Task: estimate the RPA, on RPBE's structures result for a (111) slab of ZnPdLi<sub>2</sub> in #216 (sites: 1).
Answer: E<sub>ads</sub>(H) from the RPA -0.19 eV

Task: estimate the DFT-r2SCAN result for Zr<sub>7</sub>Sc<sub>2</sub>N<sub>10</sub> in #194.
Answer: V/N 12 A^3/atom

Task: estimate the r2SCAN+rVV10 result for Cs<sub>3</sub>TeSe in #174.
Answer: E<sub>f</sub> -1.2 eV per atom

Q: What does DFT-r2SCAN give for a (13-1) slab of SnSi<sub>9</sub> in #12?
A: The surface energy σ is 1.3 J m⁻².

Task: estimate the DFT-r2SCAN result for RuMg<sub>2</sub>Er<sub>2</sub> in #139.
Answer: E<sub>f</sub> -0.3 eV per atom

Task: estimate the r2SCANh result for Be9C3N2 in Pnnm.
Answer: calculated electronic band gap 2.5 eV

Q: What does r2SCAN+U+rVV10 give for Ti<sub>2</sub>GeMoP<sub>6</sub>O<sub>24</sub> in #146?
A: The E<sub>f</sub> is -2.5 eV per atom.

Task: estimate the DFT-r2SCAN result for a (11-21) slab of RhScTe in #186 (remark: may be polar).
Answer: surface energy σ 1.1 J m⁻²

Task: estimate the vdW-DF-cx result for Mo<sub>2</sub>WSi in #131.
Answer: V/N 15 A^3/atom

Task: estimate the DFT-r2SCAN result for Ag<sub>2</sub>Pt<sub>4</sub>Rh<sub>2</sub>Ni<sub>3</sub> in #166 (remark: the magnetic order is undecided).
Answer: net magnetization 0.1 μB per atom

Q: What does DFT-r2SCAN give for a (10-12) slab of Sc<sub>3</sub>C<sub>2</sub> in #156?
A: The surface energy σ is 1.3 J m⁻².

Task: estimate the DFT-r2SCAN result for a (20-1) slab of Sn<sub>4</sub>RhSm<sub>4</sub> in #12.
Answer: work function Φ 2.9 eV

Task: estimate the DFT-r2SCAN result for a (0001) slab of Cu<sub>5</sub>Ni<sub>7</sub> in #173 (remark: on the NiCu2 side of (0001), next to Cu and Ni).
Answer: E<sub>ads</sub>(dissociated H<sub>2</sub>, adjacent fragments, r2SCAN) -0.97 eV

Task: estimate the r2SCAN+rVV10 result for NH<sub>4</sub>Cd<sub>2</sub>ClF<sub>4</sub> in #62.
Answer: net magnetization 0.0 μB per atom

Task: estimate the DFT-r2SCAN result for the (110) surface of Mn5Si2 in P41212 (remark: on (110), next to Mn).
Answer: kinetic barrier to dissociation of surface-bound NH<sub>3</sub> with the r2SCAN meta-GGA 1.13 eV, energy barrier for dissociating gaseous NH<sub>3</sub> on the surface (r²SCAN) 0.13 eV, E<sub>ads</sub>(dissociated NH<sub>3</sub>, adjacent fragments, r2SCAN) -1.00 eV and E<sub>TS</sub> for NH<sub>3</sub> dissociation in r2SCAN 0.13 eV

Q: What does DFT-r2SCAN give for a (20-1) slab of ThCu<sub>2</sub>Cs<sub>2</sub>S<sub>4</sub> in #12?
A: The surface energy σ is 0.3 J m⁻².

Q: What does r2SCAN+rVV10 give for Sn<sub>7</sub>Te<sub>8</sub> in #123?
A: The net magnetization is 0.0 μB per atom.

Q: What does DFT-HSE06 give for Ca4Y4Mn3SnNb4O24 in P1?
A: The bandgap calculated with spin–orbit coupling (SOC) is 2.44 eV.

Task: estimate the DFT-r2SCAN result for NaCu5V2O12 in Pn-3 (remark: the magnetic order is undecided).
Answer: highest magnetic moment on any atom 0.83 μ_B, magnetization 0.12 T, spin polarization ratio at the Fermi energy (absolute value) 100 % and magnetic energy difference ΔE = E<sub>other</sub> − E<sub>FM</sub> (lowest-energy other order) 0.0 meV per magnetic atom

Task: estimate the DFT-r2SCAN result for InAs<sub>3</sub>O<sub>6</sub> in #2.
Answer: V/N 17 A^3/atom

Task: estimate the DFT-r2SCAN result for ZnPtBa in #129.
Answer: calculated electronic band gap 0.0 eV

Task: estimate the DFT-r2SCAN result for CaRh5P3 in P4/nmm.
Answer: E<sub>f</sub> -0.9 eV per atom

Q: What does r2SCAN+rVV10 give for GaZn<sub>4</sub>Li in #11?
A: The shear modulus μ is 31 GPa and the elastic modulus is 81 GPa.

Q: What does r2SCAN+rVV10 give for CuMgP in #62?
A: The V/N is 14 A^3/atom.